Simulation summary

[PET-OMat-S (machine-learned potential)] Al6BSb7 [R3m] (remark: without LO-TO splitting): highest phonon wavenumber at q = 0 (without LO–TO splitting) = 521 cm⁻¹
[PBEsol] BaCrNiAs2 [I-4m2], under 4 GPa pressure (remark: without LO-TO splitting): highest phonon wavenumber at q = 0 (without LO–TO splitting) = 321 cm⁻¹
[SevenNet-l3i5 (machine-learned potential)] strontium hexafluoroplumbate (SrPbF6) [R-3] (remark: without LO-TO splitting): highest phonon wavenumber at q = 0 (without LO–TO splitting) = 495 cm⁻¹
[PBEsol] Na3AlGa2O6 [C2/m] (remark: without LO-TO splitting): highest phonon wavenumber at q = 0 (without LO–TO splitting) = 571 cm⁻¹
[r²SCAN] GeZr2O6 [Cm], using the HfZr2O6 cell parameters (remark: without LO-TO splitting): highest phonon wavenumber at q = 0 (without LO–TO splitting) = 706 cm⁻¹
[PBEsol] Sn7S5SeTe [R3m], using the Pb7S5SeTe cell parameters (remark: without LO-TO splitting): highest phonon wavenumber at q = 0 (without LO–TO splitting) = 208 cm⁻¹
[r²SCAN] In2Ga4PSb5 [P3m1] (remark: without LO-TO splitting): highest phonon wavenumber at q = 0 (without LO–TO splitting) = 334 cm⁻¹
[r²SCAN] Na2Bi2O2SSe [P4mm], uniaxially strained by +1.5% along [001], zero transverse strain (remark: without LO-TO splitting): highest phonon wavenumber at q = 0 (without LO–TO splitting) = 446 cm⁻¹
[r²SCAN] NbPt [P4/mmm] (remark: without LO-TO splitting): highest phonon wavenumber at q = 0 (without LO–TO splitting) = 189 cm⁻¹
[HSE06] Rb2ZrF4Cl2 [C2/m] (remark: without LO-TO splitting): highest phonon wavenumber at q = 0 (without LO–TO splitting) = 564 cm⁻¹
[PET-OMat-S (machine-learned potential)] LaCo [R-3m] (remark: without LO-TO splitting): highest phonon wavenumber at q = 0 (without LO–TO splitting) = 230 cm⁻¹
[rVV10] HfSn2S3Se3 [R3], using the TiSn2S3Se3 cell parameters (remark: without LO-TO splitting): highest phonon wavenumber at q = 0 (without LO–TO splitting) = 309 cm⁻¹
[PBEsol] MgPt2Al [P4/mmm] (remark: without LO-TO splitting): highest phonon wavenumber at q = 0 (without LO–TO splitting) = 357 cm⁻¹
[PET-OMat-S (machine-learned potential)] Ca2IrInN [P4/mmm] (remark: without LO-TO splitting): highest phonon wavenumber at q = 0 (without LO–TO splitting) = 801 cm⁻¹
[PBEsol] kesterite Ag2ZnSiS4 (remark: without LO-TO splitting): highest phonon wavenumber at q = 0 (without LO–TO splitting) = 486 cm⁻¹
[PET-OMAD-S (machine-learned potential)] Y3Au2 [Cmmm] (remark: without LO-TO splitting): highest phonon wavenumber at q = 0 (without LO–TO splitting) = 163 cm⁻¹